Computed values

AlCo4Fe (#12) / DFT-r2SCAN / net magnetic moment μ: 1.61 μ_B/atom